PET-MAD-S 1.6+D3(BJ) (machine-learned potential) gives MgZnSe2 (space group P3m1) (P3m1 order with 25% unlike pairs) an energy relative to the P3m1 order with 38% unlike pairs of -2.271 meV/atom.

MACE-MPA-0+D3(BJ) (machine-learned potential) gives HfSSe (space group P-3m1) (P-3m1 order with 38% unlike pairs) an energy relative to the P3m1 order with 38% unlike pairs of -11.48 meV/atom.